Relaxed structures from a DFT study of an ordered monolayer of the phosphonic acid C7H9O3P (R-PO(OH)2 → RPO3H* + ½ H2, R = benzyl) on bare Pt(111)

They can include metastable forms, forms that only their symmetry keeps from distorting, and reference structures, such as a clean host or a free molecule. Many lattices were held, and may come from another functional. Learned potentials proposed many of the starting structures, and made any amorphous part.

A slab (14 C, 16 H, 6 O, 2 P and 24 Pt atoms), relaxed in rev-vdW-DF2 with the first 12 atoms held:
62
Lattice="-8.3268 0 0 0 -4.8075 0 0 0 36" pbc="T T F"
Pt -5.551 -3.205 1
Pt -2.776 -3.205 1
Pt 0 -3.205 1
Pt -6.939 -0.801 1
Pt -4.163 -0.801 1
Pt -1.388 -0.801 1
Pt -6.939 -4.006 3.266
Pt -4.163 -4.006 3.266
Pt -1.388 -4.006 3.266
Pt -5.551 -1.603 3.266
Pt -2.776 -1.603 3.266
Pt 0 -1.603 3.266
Pt -4.178 -2.427 5.515
Pt -1.377 -2.441 5.537
Pt -8.319 -0.021 5.544
Pt -2.779 -0.003 5.524
Pt -6.944 -2.425 5.612
Pt -5.573 -0.01 5.554
Pt -2.786 -3.251 7.831
Pt -1.415 -0.86 7.784
Pt -4.162 -0.845 7.764
Pt -5.565 -3.267 7.897
Pt -0.039 -3.283 7.92
Pt -6.962 -0.886 7.877
O -2.795 -3.011 9.907
O -5.364 -3.365 10.047
O -6.901 -0.818 10.005
O -0.115 -3.523 10.16
H -5.312 -0.901 10.45
P -4.107 -2.713 10.649
H -0.707 -1.947 10.729
O -4.371 -1.144 10.751
P -7.97 -0.025 10.799
O -0.857 -1.017 11.087
H -6.654 -3.487 12.174
H -2.681 -3.606 12.254
C -3.756 -3.356 12.317
C -7.154 -4.451 12.378
H -4.27 -4.325 12.361
H -6.353 -0.402 12.451
H -2.56 -1.016 13.106
H -0.744 -2.636 13.269
C -4.009 -2.554 13.561
C -7.877 -4.394 13.698
C -3.263 -1.404 13.85
C -0.443 -3.367 14.028
H -5.432 -3.965 14.358
C -4.868 -3.055 14.548
H -6.785 -1.283 14.458
C -7.483 -0.48 14.703
C -3.366 -0.792 15.098
H -2.768 -4.716 15.31
C -0.886 -3.218 15.343
H -1.564 -2.402 15.591
C -4.962 -2.454 15.804
C -7.915 -0.325 16.019
C -4.206 -1.317 16.084
C -0.447 -4.084 16.346
H -5.628 -2.887 16.557
H -7.571 -1.024 16.785
H -4.269 -0.832 17.062
H -0.785 -3.944 17.376

A slab (14 C, 16 H, 6 O, 2 P and 24 Pt atoms), relaxed in rev-vdW-DF2 with the first 12 atoms held:
62
Lattice="-8.3268 0 0 0 -4.8075 0 0 0 36" pbc="T T F"
Pt -5.551 -3.205 1
Pt -2.776 -3.205 1
Pt 0 -3.205 1
Pt -6.939 -0.801 1
Pt -4.163 -0.801 1
Pt -1.388 -0.801 1
Pt -6.939 -4.006 3.266
Pt -4.163 -4.006 3.266
Pt -1.388 -4.006 3.266
Pt -5.551 -1.603 3.266
Pt -2.776 -1.603 3.266
Pt 0 -1.603 3.266
Pt -5.564 -4.51 5.539
Pt -2.752 -4.502 5.56
Pt -0.002 -4.508 5.602
Pt -6.918 -2.107 5.557
Pt -4.161 -2.101 5.622
Pt -1.406 -2.102 5.551
Pt -8.323 -2.316 7.849
Pt -6.937 -4.715 7.888
Pt -4.157 -4.717 7.85
Pt -1.381 -4.698 7.942
Pt -2.778 -2.29 7.939
Pt -5.539 -2.313 7.957
O -6.819 -4.779 9.995
O -1.543 -4.729 10.11
O -2.642 -2.276 10.083
O -5.787 -2.405 10.169
H -7.772 -1.287 10.522
H -3.698 -3.702 10.588
P -1.631 -1.312 10.743
P -5.883 -3.813 10.751
O -0.168 -1.949 10.781
O -4.388 -4.384 10.853
H -7.624 -3.469 12.237
H -3.192 -0.665 12.316
C -6.634 -3.935 12.394
C -2.271 -1.253 12.436
H -6.831 -0.207 12.524
H -2.596 -2.3 12.585
H -4.987 -1.723 12.669
C -5.949 -3.401 13.62
C -5.147 -2.259 13.61
C -1.544 -0.821 13.682
H -0.219 -2.523 13.754
H -2.795 -3.886 13.973
C -0.593 -1.651 14.29
C -2.029 -4.534 14.413
C -6.165 -4.056 14.838
C -4.564 -1.803 14.795
H -3.945 -0.91 14.786
H -6.793 -0.136 14.85
C -0.198 -1.44 15.611
C -1.638 -4.32 15.736
C -5.592 -3.599 16.022
C -4.779 -2.466 16.002
H -7.807 -2.124 16.068
H -2.064 -3.482 16.29
C -0.735 -0.382 16.347
H -4.318 -2.089 16.92
H -5.774 -4.14 16.955
H -0.444 -0.232 17.39

A slab (14 C, 16 H, 6 O, 2 P and 24 Pt atoms), relaxed in rev-vdW-DF2 with the first 12 atoms held:
62
Lattice="-8.3268 0 0 0 -4.8075 0 0 0 36" pbc="T T F"
Pt -5.551 -3.205 1
Pt -2.776 -3.205 1
Pt 0 -3.205 1
Pt -6.939 -0.801 1
Pt -4.163 -0.801 1
Pt -1.388 -0.801 1
Pt -6.939 -4.006 3.266
Pt -4.163 -4.006 3.266
Pt -1.388 -4.006 3.266
Pt -5.551 -1.603 3.266
Pt -2.776 -1.603 3.266
Pt 0 -1.603 3.266
Pt -2.794 -4.638 5.519
Pt -4.2 -2.222 5.546
Pt -1.362 -2.235 5.538
Pt -8.29 -4.627 5.571
Pt -5.552 -4.623 5.637
Pt -6.946 -2.213 5.565
Pt -2.775 -2.607 7.818
Pt -1.406 -0.22 7.83
Pt -5.542 -2.605 7.86
Pt -0.074 -2.614 7.911
Pt -4.139 -0.185 7.914
Pt -6.975 -0.212 7.98
O -5.709 -2.662 9.931
O -3.892 -0.293 10.009
O -8.292 -2.677 10.1
O -7.002 -0.465 10.213
H -4.267 -2.533 10.479
P -6.978 -1.962 10.553
H -0.929 -3.768 10.655
O -3.334 -2.737 10.869
P -3.113 -4.287 11.026
O -1.561 -4.476 11.064
H -6.939 -3.493 12.295
C -6.641 -2.426 12.285
H -5.537 -2.448 12.324
H -4.877 -0.045 12.431
C -3.783 -0.044 12.598
H -3.5 -1.108 12.677
H -0.106 -0.263 12.671
H -2.094 -2.627 13.126
C -7.116 -1.742 13.541
C -7.979 -0.645 13.589
C -3.463 -4.132 13.888
C -2.621 -3.021 14.001
H -5.935 -3.111 14.72
C -6.604 -2.25 14.747
H -0.597 -3.983 14.847
C -8.27 -0.044 14.819
H -4.726 -0.69 14.975
C -4.065 -4.633 15.052
C -2.402 -2.426 15.248
H -1.74 -1.565 15.318
C -6.924 -1.671 15.973
C -7.746 -0.545 16.01
C -3.836 -4.051 16.297
C -3.002 -2.937 16.398
H -6.508 -2.093 16.893
H -7.988 -0.057 16.958
H -4.318 -4.472 17.184
H -2.819 -2.463 17.366

A slab (14 C, 16 H, 6 O, 2 P and 24 Pt atoms), relaxed in rev-vdW-DF2 with the first 12 atoms held:
62
Lattice="-1.3878 7.2112 0 -5.5512 0 0 0 0 36" pbc="T T F"
Pt -5.551 1.603 1
Pt -2.776 1.603 1
Pt -4.163 4.006 1
Pt -1.388 4.006 1
Pt -5.551 6.41 1
Pt -2.776 6.41 1
Pt -4.163 0.801 3.266
Pt -1.388 0.801 3.266
Pt -5.551 3.205 3.266
Pt -2.776 3.205 3.266
Pt -4.163 5.609 3.266
Pt -1.388 5.609 3.266
Pt -4.152 2.397 5.526
Pt -1.38 2.385 5.521
Pt -4.167 7.173 5.542
Pt -1.382 7.168 5.545
Pt -5.541 4.781 5.557
Pt -2.774 4.79 5.616
Pt -5.521 1.54 7.798
Pt -2.765 1.537 7.806
Pt -1.378 3.926 7.83
Pt -4.124 3.916 7.893
Pt -5.521 6.368 7.895
Pt -2.75 6.395 7.902
O -1.289 3.892 9.923
O -4.26 3.858 10.033
O -2.854 6.527 9.998
O -5.549 6.081 10.165
H -1.808 2.613 10.392
P -5.538 4.571 10.508
H -4.743 0.223 10.694
O -2.201 1.721 10.787
P -1.293 0.467 10.974
O -5.35 0.986 11.012
H -0.736 3.226 12.234
C -5.873 4.251 12.27
H -3.339 3.176 12.352
H -1.177 4.904 12.505
H -4.277 6.896 12.489
H -2.812 5.944 12.552
C -3.178 6.985 12.56
H -4.948 1.049 13.316
C -3.63 3.647 13.296
C -4.873 4.288 13.391
C -1.408 0.448 13.858
C -5.695 0.995 14.111
H -1.812 3.118 14.327
C -2.78 3.613 14.402
C -5.257 4.846 14.617
H -3.336 0.049 14.708
H -6.23 5.34 14.702
C -2.343 0.444 14.899
C -5.389 1.506 15.376
H -4.417 1.966 15.541
C -3.165 4.181 15.62
C -4.417 4.782 15.729
C -2.025 0.911 16.172
C -0.763 1.447 16.417
H -2.49 4.139 16.479
H -4.735 5.229 16.675
H -2.777 0.873 16.965
H -0.504 1.84 17.404

A slab (14 C, 16 H, 6 O, 2 P and 24 Pt atoms), relaxed in rev-vdW-DF2 with the first 12 atoms held:
62
Lattice="-8.3268 0 0 0 -4.8075 0 0 0 36" pbc="T T F"
Pt -5.551 -3.205 1
Pt -2.776 -3.205 1
Pt 0 -3.205 1
Pt -6.939 -0.801 1
Pt -4.163 -0.801 1
Pt -1.388 -0.801 1
Pt -6.939 -4.006 3.266
Pt -4.163 -4.006 3.266
Pt -1.388 -4.006 3.266
Pt -5.551 -1.603 3.266
Pt -2.776 -1.603 3.266
Pt 0 -1.603 3.266
Pt -4.166 -2.424 5.54
Pt -1.387 -2.412 5.532
Pt -5.554 -0.003 5.544
Pt -2.766 -0.02 5.532
Pt -6.924 -2.397 5.578
Pt -8.326 -0.017 5.554
Pt -2.774 -3.221 7.828
Pt -0.021 -3.213 7.798
Pt -4.15 -0.814 7.819
Pt -5.525 -3.206 7.871
Pt -6.94 -0.81 7.877
Pt -1.415 -0.806 7.872
O -1.3 -0.925 9.903
O -5.408 -3.381 9.971
O -6.909 -0.695 9.99
H -7.633 -2.255 10.527
P -6.538 -4.156 10.663
O -7.827 -3.215 10.75
H -3.383 -2.365 10.861
O -3.612 -1.372 10.918
O -2.73 -3.817 10.97
P -2.314 -0.448 10.985
H -4.999 -0.162 12.184
C -6.054 -4.677 12.323
H -1.023 -1.95 12.286
H -0.443 -0.272 12.352
C -1.343 -0.906 12.453
H -6.603 -0.812 12.481
H -4.726 -2.345 12.934
C -6.216 -3.795 13.528
H -3.08 -3.791 13.49
C -5.41 -2.667 13.725
C -1.887 -0.744 13.849
C -2.718 -4.497 14.241
H -7.682 -0.285 14.44
H -0.76 -2.447 14.542
C -7.066 -4.202 14.564
C -1.408 -1.619 14.836
C -5.443 -1.981 14.939
H -4.798 -1.115 15.082
C -3.056 -4.325 15.586
C -7.089 -3.526 15.785
H -3.711 -3.501 15.87
C -6.274 -2.411 15.976
C -1.72 -1.431 16.181
H -7.749 -3.883 16.581
C -2.549 -0.375 16.562
H -1.323 -2.123 16.928
H -6.283 -1.871 16.927
H -2.809 -0.226 17.614

A slab (14 C, 16 H, 6 O, 2 P and 28 Pt atoms), relaxed in rev-vdW-DF2 with the first 14 atoms held:
66
Lattice="-9.7146 -2.4037 0 0 -4.8075 0 0 0 36" pbc="T T F"
Pt -6.939 -5.609 1
Pt -4.163 -5.609 1
Pt -8.327 -3.205 1
Pt -5.551 -3.205 1
Pt -2.776 -3.205 1
Pt 0 -3.205 1
Pt -1.388 -0.801 1
Pt -8.327 -6.41 3.266
Pt -6.939 -4.006 3.266
Pt -4.163 -4.006 3.266
Pt -1.388 -4.006 3.266
Pt -5.551 -1.603 3.266
Pt -2.776 -1.603 3.266
Pt 0 -1.603 3.266
Pt -5.539 -4.822 5.512
Pt -2.758 -4.833 5.529
Pt -6.952 -2.419 5.515
Pt -4.152 -2.401 5.526
Pt -8.335 -4.805 5.58
Pt -1.362 -2.423 5.564
Pt -0.005 -0.018 5.601
Pt -4.175 -5.65 7.84
Pt -6.894 -5.65 7.8
Pt -2.781 -3.251 7.781
Pt -5.531 -3.244 7.793
Pt -9.685 -5.66 7.901
Pt -8.251 -3.253 7.905
Pt -1.366 -0.863 7.898
O -4.181 -5.53 9.938
O -0.01 -3.419 10.078
O -8.068 -3.049 10.099
O -1.585 -1.093 10.056
H -1.616 -3.422 10.479
P -2.842 -5.229 10.632
H -7.593 -4.577 10.648
O -2.587 -3.649 10.661
P -8.553 -6.551 10.766
O -7.346 -5.525 10.9
H -5.123 -3.996 11.459
H -3.592 -1.931 12.269
C -3.132 -0.931 12.345
H -0.226 -0.456 12.288
C -9.034 -2.25 12.436
C -4.941 -3.94 12.536
H -8.253 -2.956 12.764
H -6.266 -2.276 12.77
H -2.162 -1.082 12.846
C -3.996 -4.782 13.139
C -5.619 -2.984 13.291
H -1.682 -3.777 13.433
C -9.249 -5.994 13.483
H -7.153 -5.507 13.768
C -0.831 -3.305 13.924
C -8.176 -5.344 14.114
C -3.812 -4.682 14.527
C -5.413 -2.878 14.666
H -3.074 -5.323 15.014
C -1.056 -2.446 15
C -8.401 -4.473 15.182
H -5.933 -2.111 15.246
C -4.521 -3.753 15.288
H -2.079 -2.291 15.348
C -9.698 -4.229 15.639
H -7.551 -3.984 15.66
H -4.351 -3.694 16.367
H -0.152 -1.15 16.481

A slab (14 C, 16 H, 6 O, 2 P and 28 Pt atoms), relaxed in rev-vdW-DF2 with the first 14 atoms held:
66
Lattice="-9.7146 -2.4037 0 0 -4.8075 0 0 0 36" pbc="T T F"
Pt -6.939 -5.609 1
Pt -4.163 -5.609 1
Pt -8.327 -3.205 1
Pt -5.551 -3.205 1
Pt -2.776 -3.205 1
Pt 0 -3.205 1
Pt -1.388 -0.801 1
Pt -8.327 -6.41 3.266
Pt -6.939 -4.006 3.266
Pt -4.163 -4.006 3.266
Pt -1.388 -4.006 3.266
Pt -5.551 -1.603 3.266
Pt -2.776 -1.603 3.266
Pt 0 -1.603 3.266
Pt -8.322 -4.805 5.522
Pt -6.955 -2.39 5.523
Pt -4.167 -2.388 5.544
Pt -1.399 -2.39 5.547
Pt -5.548 -4.816 5.557
Pt -2.781 -4.785 5.577
Pt -0.022 -0.01 5.553
Pt -9.7 -5.592 7.813
Pt -8.328 -3.195 7.84
Pt -5.611 -3.178 7.803
Pt -2.795 -3.212 7.833
Pt -6.99 -5.595 7.894
Pt -4.246 -5.575 7.862
Pt -1.341 -0.782 7.879
O -2.866 -3.06 9.912
O -4.063 -5.619 9.993
O -1.459 -0.899 9.985
O -7.191 -5.657 10.404
P -2.772 -1.597 10.418
O -7.892 -3.241 10.606
H -7.567 -2.251 10.6
H -4.839 -4.525 10.718
P -6.996 -4.382 11.206
O -5.495 -3.912 11.239
H -1.153 -3.665 11.263
C -2.869 -1.667 12.213
C -1.117 -3.522 12.345
H -3.884 -2.06 12.38
H -5.857 -1.826 12.513
H -2.866 -5.437 12.59
H -9.481 -2.752 12.584
H -8.622 -4.839 12.841
C -7.573 -4.498 12.917
C -1.887 -2.531 12.965
C -0.322 -4.379 13.108
H -7.611 -3.453 13.269
C -5.987 -1.576 13.569
C -6.822 -5.324 13.927
H -4.676 -3.156 14.246
C -1.807 -2.392 14.36
C -0.256 -4.245 14.494
C -5.316 -2.322 14.544
H -2.39 -1.609 14.854
C -0.996 -3.238 15.119
H -9.347 -2.515 15.088
C -6.985 -5.031 15.29
H -7.638 -4.204 15.585
C -5.472 -2.011 15.894
H -0.946 -3.111 16.204
C -6.317 -5.768 16.265
H -4.948 -2.596 16.654
H -6.451 -5.518 17.321

A slab (14 C, 16 H, 6 O, 2 P and 28 Pt atoms), relaxed in rev-vdW-DF2 with the first 14 atoms held:
66
Lattice="-9.7146 -2.4037 0 0 -4.8075 0 0 0 36" pbc="T T F"
Pt -6.939 -5.609 1
Pt -4.163 -5.609 1
Pt -8.327 -3.205 1
Pt -5.551 -3.205 1
Pt -2.776 -3.205 1
Pt 0 -3.205 1
Pt -1.388 -0.801 1
Pt -8.327 -6.41 3.266
Pt -6.939 -4.006 3.266
Pt -4.163 -4.006 3.266
Pt -1.388 -4.006 3.266
Pt -5.551 -1.603 3.266
Pt -2.776 -1.603 3.266
Pt 0 -1.603 3.266
Pt -5.579 -4.799 5.544
Pt -2.785 -4.816 5.513
Pt -4.193 -2.414 5.528
Pt -1.396 -2.393 5.538
Pt -0.012 -0.009 5.535
Pt -8.329 -4.817 5.551
Pt -6.947 -2.399 5.614
Pt -4.194 -5.62 7.786
Pt -2.818 -3.217 7.789
Pt -0.056 -3.226 7.822
Pt -7.007 -5.635 7.902
Pt -8.4 -3.226 7.857
Pt -5.574 -3.218 7.906
Pt -1.444 -0.816 7.857
O -1.724 -0.717 9.883
O -6.999 -5.446 9.991
O -5.414 -3.353 10.074
H -9.276 -4.706 10.675
P -5.868 -4.689 10.712
O -9.058 -3.711 10.651
H -4.837 -1.809 10.659
O -4.599 -5.651 10.813
P -0.622 -0.391 10.934
O -0.184 -3.768 11.047
H -1.733 -2.091 12.057
H -7.502 -3.927 12.175
C -6.501 -4.343 12.363
C -1.449 -1.082 12.404
H -2.385 -5.323 12.517
H -3.758 -3.941 12.569
H -6.646 -5.337 12.83
H -9.275 -5.314 13.138
C -5.728 -3.44 13.292
C -4.332 -3.379 13.311
C -0.713 -1.176 13.713
C -9.506 -4.612 13.945
H -7.536 -2.707 14.218
C -6.443 -2.678 14.232
C -3.669 -2.608 14.266
H -2.581 -2.562 14.273
H -1.796 -4.36 14.629
C -1.05 -0.333 14.78
C -8.942 -4.783 15.208
C -5.776 -1.913 15.191
C -4.383 -1.878 15.215
H -8.249 -5.607 15.375
H -6.343 -6.143 15.925
H -3.852 -1.276 15.956
C -0.49 -0.508 16.046
C -9.286 -3.939 16.265
H -0.779 -4.648 16.861
H -8.847 -4.088 17.255

A slab (7 C, 8 H, 3 O, 1 P and 16 Pt atoms), relaxed in rev-vdW-DF2 with the first 8 atoms held:
35
Lattice="-5.5512 0 0 0 -4.8075 0 0 0 36" pbc="T T F"
Pt -2.776 -3.205 1
Pt 0 -3.205 1
Pt -4.163 -0.801 1
Pt -1.388 -0.801 1
Pt -4.163 -4.006 3.266
Pt -1.388 -4.006 3.266
Pt -2.776 -1.603 3.266
Pt 0 -1.603 3.266
Pt -4.048 -2.509 5.543
Pt -1.257 -2.474 5.546
Pt -2.655 -0.092 5.522
Pt -5.437 -0.079 5.626
Pt -2.416 -3.46 7.822
Pt -3.777 -1.052 7.842
Pt -5.153 -3.474 7.938
Pt -1.02 -1.059 7.917
O -5.013 -3.138 10.069
O -1.224 -1.204 10.084
H -1.603 -4.505 10.614
P -0.676 -2.495 10.749
O -1.852 -3.557 10.877
H -4.976 -1.217 12.266
H -3.509 -3.465 12.402
C -0.236 -1.951 12.418
H -1.108 -1.388 12.793
C -4.157 -3.691 13.254
C -5.381 -3.021 13.395
H -2.82 -0.369 14.064
C -3.776 -4.66 14.186
C -0.653 -3.337 14.482
H -1.606 -2.814 14.606
C -4.604 -0.167 15.265
C -0.27 -4.307 15.412
H -4.307 -0.937 15.982
H -0.929 -4.542 16.252

A slab (7 C, 8 H, 3 O, 1 P and 16 Pt atoms), relaxed in rev-vdW-DF2 with the first 8 atoms held:
35
Lattice="2.7756 4.8075 0 -2.7756 4.8075 0 0 0 36" pbc="T T F"
Pt 0 1.603 1
Pt -1.388 4.006 1
Pt 1.388 4.006 1
Pt 0 6.41 1
Pt 0 3.205 3.266
Pt -1.388 5.609 3.266
Pt 1.388 5.609 3.266
Pt 0 8.012 3.266
Pt -2.763 4.821 5.543
Pt 0.006 4.813 5.538
Pt -1.378 7.205 5.54
Pt 1.389 7.195 5.576
Pt -1.366 4.028 7.816
Pt 1.415 4.024 7.8
Pt 0.02 1.629 7.895
Pt 0.037 6.426 7.911
O 0.091 1.68 10.008
O -0.095 6.206 10.04
H 1.427 4.121 10.456
P -1.356 6.726 10.756
O 1.581 3.459 11.176
H -1.147 2.299 11.99
H -1.832 4.849 12.038
C -1.476 5.855 12.331
H -0.454 5.724 12.724
C -0.828 2.268 13.037
C 0.394 1.665 13.373
H 0.198 8.12 13.755
C -1.632 2.835 14.028
C 0.78 1.627 14.72
H -1.048 5.963 14.992
C -1.235 2.8 15.367
C -0.028 2.188 15.711
H -1.867 3.251 16.136
H 0.292 2.151 16.755

A slab (7 C, 8 H, 3 O, 1 P and 16 Pt atoms), relaxed in rev-vdW-DF2 with the first 8 atoms held:
35
Lattice="-5.5512 0 0 0 -4.8075 0 0 0 36" pbc="T T F"
Pt -2.776 -3.205 1
Pt 0 -3.205 1
Pt -4.163 -0.801 1
Pt -1.388 -0.801 1
Pt -4.163 -4.006 3.266
Pt -1.388 -4.006 3.266
Pt -2.776 -1.603 3.266
Pt 0 -1.603 3.266
Pt -2.472 -0.199 5.548
Pt -3.845 -2.609 5.57
Pt -1.06 -2.57 5.559
Pt -5.246 -0.184 5.622
Pt -4.732 -3.706 7.94
Pt -1.972 -3.688 7.868
Pt -3.33 -1.274 7.897
Pt -0.581 -1.297 7.946
O -0.707 -1.516 10.106
O -4.575 -3.503 10.206
O -3.734 -1.138 10.449
H -4.01 -0.157 10.44
P -4.986 -2.112 10.715
H -1.927 -3.253 11.522
C -1.657 -3.62 12.519
C -5.145 -2.122 12.517
H -3.381 -0.084 12.67
H -5.5 -1.106 12.779
H -4.119 -2.221 12.913
C -0.489 -3.161 13.142
C -2.477 -4.544 13.168
C -0.161 -3.654 14.414
C -2.148 -0.222 14.434
H -4.794 -3.309 14.9
H -2.791 -0.956 14.928
C -0.981 -4.582 15.058
H -0.704 -0.154 16.045
